Computed values

Co3NiSi4 in R3, -2% biaxial strain in the (11-20) plane; DFT (PBEsol) (remark: doubtful); strain energy Es: 12.07 meV atom⁻¹